Calculated properties

Compound & Space group & Method & Remark & Energy of mixing from Ge2BiSbTe5 and Ge2BiSbSe5 in the Cm structure [meV/atom] \\
\hline
Ge$_{2}$BiSbTe$_{4}$Se & Cm, monoclinic & AM05 & doubtful: it includes the strain energy of another functional's geometry & -0.306 \\